A surface N atom (bonded to H and 4 Ta; 0.3 Å above the adsorbate-free surface's top heavy atom) beside reacted HCOOH (split into CHO2 (on Ta) and H (on N)) on distorted form of the adsorbate-free c-TaN(100) surface (coverage 0.65 per nm²) was studied in r²SCAN ΔSCF on r²SCAN+rVV10 geometries (remark: its lab check passed, but had no case like this; the thin slab distorts; the surface is metastable, as it has a lower form; the slab is probably too thin, so it may be 0.4 eV off; other products may be lower), where its N 1s XPS peak position on a Fermi-referenced binding-energy scale calibrated with one measured line equals 398.55 eV, its N 1s core-level shift with respect to the substrate line equals 0.13 eV, its initial-state N 1s chemical shift referenced to the substrate signal equals -0.35 eV and its final-state component of the N 1s CLS (referenced to the substrate line) equals 0.48 eV. The Fe$_{\mathrm{Ti}}$ defect in rutile TiO$_2$ (P4$_2$/mnm) (charge +1, spin 3/2, about C2v symmetry, nucleus: O with 1 Fe at 1.77 Å and 2 Ti at 2.11 Å, 1.77 Å from the atom with the most spin) was studied in DD-PBE0 on HSE06 geometries (remark: this charge is never the stable one; the ground state is unsure), where its ¹⁷O A$_{iso}$ equals -4.46 MHz, its A$_{dip}$(¹⁷O) (A∥ = A$_{iso}$ + 2A_dip) equals 8.92 MHz, its electric quadrupole interaction constant eQV_zz/h of O-17 equals -7.43 MHz and its ∫(ρ↑ − ρ↓) dV over the atom's Voronoi cell equals 0.115 electrons. Within r²SCAN+rVV10, the etch step (*Si)GeH(OH)2 + HF(g) + H2O(g) → *SiH + GeHF(OH)2(g) + H2O(g) (HF breaking the last Ge-Si back bond, with H2O as the proton's relay) on H-terminated Si(111) (one H per surface Si atom) (1.15 nm² cell) (remark: this method missed its lab check on barriers) is found to have a reaction barrier measured from the adsorbed initial state of 2.03 eV, a ΔE$_{TS}$ vs. isolated reactants of 0.83 eV, a reverse barrier from the adsorbed products of 1.79 eV and an overall E$_a$ (max. rise from any state to a later one, incl. desorption) of 2.03 eV. the bond scission of adsorbed RuCl(CO)$_3$ that gives Ru(CO)$_3$* and Cl* on ruthenium (0001) was studied in optB88-vdW//rev-vdW-DF2 (remark: the same calculation in rev-vdW-DF2 missed its lab check), where its reaction barrier measured from the adsorbed reactant equals 0.02 eV. gaseous CrO2Me2 (name: dimethyldioxochromium) was studied in ωB97M-V//ωB97X-D3(BJ) (remark: not checked against measurements; unsure, as CCSD(T) disagrees), where its VEA equals 2.26 eV and its EA (adiabatic) equals 2.78 eV. Within r²SCAN, a free-standing 0.92 nm diameter [100] nanowire of ScAl$_3$ (Pm-3m) (16 atoms per repeat, as Al12Sc4) is found to have a mean change in bond length after relaxation, relative to the as-cut structure of -0.9 % and a maximum transverse internuclear separation d$_{max}$ in the wire of 8.3 Å. Within HSE, interstitial vanadium (V, which isn't a vacancy) in zinc-blende SiGe (F-43m) (an ordered alloy, in its lowest form at each charge) (remark: the spin is unsure; a charge isn't stable at this strain; not checked against measurements) is found to have a strain-induced change in formation energy of the defect in charge state 0, most favourable orientation, (001) biaxial strain of -2% of 21 meV, a strain-induced change in formation energy of the defect in charge state 0, most favourable orientation, (001) biaxial strain of +2% of -73 meV and a strain-induced shift in formation energy for the lowest-energy defect orientation, uniaxial stress along [110], +1% strain, q = 0 of -25 meV. an isolated Ne atom on suspended monolayer h-BN with one N monovacancy (the relaxed defect's two sides differ, and one is called the upper) was studied in r²SCAN+rVV10 (remark: r2SCAN+rVV10 missed its lab check on the few such cases measured), where its permeation transition-state energy relative to the gas phase equals 6.01 eV, its adsorption energy (in its physisorption well on the upper side, negative if bound) equals -0.061 eV and its barrier to pass through the sheet from its physisorption well on the upper side equals 6.07 eV. Within BEEF-vdW on rescaled rev-vdW-DF2 geometries, Ti-doped Cu(100) (one substitutional Ti in the topmost layer) (remark: the same calculation in rev-vdW-DF2 missed its lab check on pure metals; magnetic, but relaxed without spin) is found to have a Ti_Cu defect formation energy with chemical potentials from solid Ti and solid Cu of 0.77 eV and an E$_{seg}$ (vs. equivalent site 5.4 Å deep, negative when this site is preferred) of 0.61 eV. Within r²SCAN+rVV10, the etch step (*O)2SiF2 + F(g) → (*O)SiF3 + *O• (F• breaking the Si-O back bond, from the Si side) on amorphous SiO$_2$ (4.1 F nm⁻²) (at a site where one Si atom starts bonded to F at 1.56, F at 1.58, O at 1.60, O at 1.61 Å, 1.45 nm² cell) (remark: one patch of a glass that a learned potential made; one site of one small amorphous model; the saddle covers only a later part of the step; the surface is metastable, as it has a lower form) is found to have a Bader atomic charge of the reacting oxygen atom in the transition-state structure of -1.08 e, a Bader atomic charge of the reacting silicon atom in the transition-state structure of 3.39 e and a Bader atomic charge of the reacting fluorine atom in the transition-state structure of -0.84 e. Within DD-PBE0, a defect of charge +2 consisting of holes self-trapped as a peroxide in an amorphous oxide of indium, gallium and zinc in the atomic ratio 2:3:1 (on atoms within a few Å of an O site at the top of the valence band, originally bonded to Ga at 1.79 Å, In at 2.06 Å, Fermi level at the conduction band minimum, against the perfect film) (remark: a learned potential made the glass; not checked against measurements, and a related check on crystals missed; one site in one model) is found to have a ΔE$_f$ (charge +2) of 3.76 eV. Within transition-state theory on rev-vdW-DF2//r²SCAN+rVV10, the reaction MoOCl4 → MoOCl3* + Cl* at a full inhibitor layer of butanethiol (bound by BuSH → C4H9S* + ½ H2; 5.9 per nm²), less one molecule per cell, on Mo (110), bare (1.54 nm² cell, gas at 10 Pa) (remark: not checked against measurements; an unconfirmed saddle; its electronic state is in doubt; the inhibitors move aside, over an unknown barrier; the product can fall back, so it assumes a further step that takes 1 s; with estimated vibrations) is found to have a log10 of the net rate per site in s⁻¹ at 250 °C, ignoring competing reactions of 0.2, a log10 of the net rate per site in s⁻¹ at 400 °C, ignoring competing reactions of 0.2 and a log10 of the net rate per site in s⁻¹ at 550 °C, ignoring competing reactions of 0.1. Within CCSD(T)//ωB97X-D3(BJ), the gas-phase ion-pair formation e⁻ + LaCl3(OH2) → LaCl3⁻ + H2O⁺ + e⁻ (remark: not checked against measurements) is found to have a thermodynamic threshold energy at 0 K of 12.05 eV. Within rev-vdW-DF2//r²SCAN+rVV10, the reaction O(surface) + 2 HF(g) → 2 F(surface) + H2O(g) on rearranged form of amorphous HfO2 with F, after replacing 5.0 O per nm² by 2 F each (1.20 nm² cell) (remark: not checked against measurements; a rebuilt layer, which a real surface needn't reach; one patch of a glass that a learned potential made) is found to have an average ΔE of reaction over the coverage range from zero to the present coverage of -1.33 eV and a mean reaction energy between 3.3 nm⁻² and this coverage of -1.07 eV. An O atom (bonded to 3 In and 1 Zn; 3.98 Å from the defect) at interstitial H (charge -1; as a hydroxyl; nearest metals Zn at 2.6 Å, In at 2.6 Å, In at 2.7 Å, Ga at 2.8 Å and Ga at 3.1 Å) in a-In–Ga–Zn–O with cation ratio In:Ga:Zn = 4:2:3 was studied in LAK on r²SCAN geometries (remark: such values missed their lab check; a learned potential made the glass; it may ionize in a larger cell; metals trap two of the electrons, and in HSE06 such forms are almost never as stable as charge +1), where its ¹⁷O quadrupolar coupling constant C_Q equals -1.77 MHz. Cu substituting for Ru at the coincidence interface of RuAl(110) with Si-terminated 3C-SiC(111) (one solute atom per 1.64 nm², matched at 13:20 surface cells, rotated by 16.1°, SiC strained by 0.8% and -1.3%) was studied in GGA-PBEsol (remark: the same calculation in r2SCAN missed its lab check; an idealized interface, with no sites tried inside the SiC; includes a transfer of charge that parted faces wouldn't have), where its ΔW$_{sep}$ per solute atom (Rice-Wang), solute on the SiC fracture surface, negative for embrittlement equals 1.12 eV. the aqueous conversion of [BOF(OH)2]²⁻ (tetrahedral, singlet) to [BO2F]²⁻ (trigonal planar, singlet) (balanced by liquid water) was studied in PBE0-D3(BJ)/SMD//B3LYP-D4 with no outer waters (remark: not checked against measurements), where its ΔG°(25 °C) equals -0.6 kJ/mol. HfO$_2$ in the tetragonal P42/nmc structure with Al replacing 12.5% of the cations, charge-balanced by vacancies on 3.12% of the O sites (stress-free, one quasi-random Hf28Al4O62 cell) was studied in HSE06 on r²SCAN+rVV10 geometries (remark: not checked against measurements; the tetragonal cell is distorted, and is tetragonal only on average), where its calculated band gap (counting any defect levels) equals 5.89 eV. The reaction [C5H4N]* + Mo(NtBu)2(NMe2)2 → NMe2* + [C5H4N]Mo(NtBu)2(NMe2)* (Mo(NtBu)2(NMe2)2 = bis(tert-butylimido)bis(dimethylamido)molybdenum) at a full inhibitor layer of pyridine (bound by pyridine → C5H4N* + ½ H2; 4.5 per nm²), less one molecule per cell, on clean TiN(100) surface (1.78 nm² cell) was studied in rev-vdW-DF2//r²SCAN+rVV10 (remark: not checked against measurements; from a constrained structure, not a true saddle), where its saddle-point energy relative to the isolated reactants equals 3.70 eV and its energy barrier with respect to the adsorbed state equals 4.32 eV. Within r²SCAN+rVV10, a polar o-phase (Pca21) Hf$_{0.5}$Zr$_{0.5}$O$_2$ (010) film with 8 layers of metal ions and vacuum on both sides (polar axis c, Hf and Zr in alternate planes, with 2 H2O taken up on each face per 27 Å² cell) (remark: not checked against measurements) is found to have an avg. cation Bader charge, cation layer no. 1 from surface, avg. of both faces of 2.68 e, an avg. cation Bader charge, cation layer no. 2 from surface, avg. of both faces of 2.67 e, an avg. cation Bader charge, cation layer no. 3 from surface, avg. of both faces of 2.67 e and an avg. cation Bader charge, cation layer no. 4 from surface, avg. of both faces of 2.67 e. Within PBEsol ΔSCF on r²SCAN+rVV10 geometries, a B atom (in BCl2; bonded to 2 Cl, and to N of the surface) of reacted BCl3 (split into BCl2 (on Al and N) and Cl (on Al)) on clean AlN(10-10) surface (coverage 1.08 per nm²) (remark: not checked against measurements; other products may be lower; less sure, as electrons probably drifted into a level that the hole pulls down) is found to have a B 1s binding energy shift relative to B bonded to 3 Cl in gas-phase BCl$_3$ of -1.99 eV. The Y$_{\mathrm{Ga}}$ defect in wurtzite GaN (P6$_3$mc) (charge 0, atom: N with 4 Ga at 1.98 to 1.99 Å and 1 Y at 3.09 Å, 3.1 Å from the defect) was studied in r²SCAN ΔSCF (remark: such values missed their lab check), where its ΔBE(N 1s) vs. defect-free bulk equals 0.14 eV, its initial-state N 1s binding-energy shift with respect to the pristine crystal equals 0.24 eV and its final-state relaxation contribution to the N 1s BE shift from the perfect-lattice value equals -0.10 eV. The (B$_{\mathrm{C}}$–O$_{\mathrm{i}}$) defect complex in 4H-SiC (4H polytype, charge +2, spin 1/2, on the quasi-cubic site of C, about Cs symmetry, nucleus: B with 1 O at 1.32 Å and 2 Si at 1.96 Å, part of the defect and with the most spin) was studied in PBEsol on HSE06 geometries, where its isotropic hyperfine parameter a for ¹¹B equals -3.56 MHz, its axial part b of the boron-11 hyperfine tensor (where A∥ = a + 2b) equals 20.4 MHz, its nuclear quadrupole coupling constant of ¹¹B equals 4.45 MHz and its ∫(ρ↑ − ρ↓) dV over the atom's Voronoi cell equals 0.227 electrons. the gas-phase reaction RhCp(C2H4)(CO) → RhCp(CO) + C2H4 was studied in a collision-limit estimate on ωB97M(2)//PBE0-D3(BJ) (remark: not checked against measurements; a ground state's spin is unsure), where its maximum possible log10 k∞ at 200 °C, k∞ in s⁻¹ equals -4.8, its maximum possible log10 k∞ at 300 °C, k∞ in s⁻¹ equals -0.7 and its maximum possible log10 k∞ at 400 °C, k∞ in s⁻¹ equals 2.2.